Simulation summary

Q: What does r²SCAN give for Co3NiPtCu (#5)?
A: The theoretical band-gap energy is 0.00 eV.

Q: What does r2SCAN+rVV10 give for AgSrTeF (#129)?
A: The theoretical band-gap energy is 1.88 eV.

Q: What does HSE give for MgGeP2 (#92)?
A: The theoretical band-gap energy is 1.84 eV.
Experimentally, MgGeP2 (sphalerite, F-43m) has a band gap of 2.0 eV.

Q: What does HSE give for InTeI (#156)?
A: The theoretical band-gap energy is 1.80 eV.

Task: estimate the r2SCAN+D4 result for Y3SbSe6 (P21/m).
Answer: theoretical band-gap energy 1.59 eV

Task: estimate the HSE result for Al2Se3 (Cc).
Answer: theoretical band-gap energy 2.90 eV
As measured, it has a band gap of 3.1 eV (α, monoclinic).

Q: What does r2SCAN+D4 give for CuTe2Br (P21/c)?
A: The theoretical band-gap energy is 0.74 eV.
In the lab, CuTe2Br (P21/c) shows an optical gap of 1.2 eV (single crystal, 298 K, spectral reflectance).

Q: What does HSE give for elpasolite Rb2KScF6 (Fm-3m)?
A: The theoretical band-gap energy is 8.68 eV.